| formula | symmetry | functional | remark | electron effective mass [electron masses] |
|---|---|---|---|---|
| Al2Te5 | I4/m | PBEsol+D3(BJ) | - | 0.74 |
| trigonal Hf₂S₃Se₃Zr | P31m, No. 157 | HSE06+D3 | - | 0.56 |
| monoclinic ordered MgZnSn₀.₅Si₀.₅O₄ | C2/m, No. 12 | AM05 | - | 0.31 |
| AuSnAs | C2 | HISS | doubtful | 0.27 |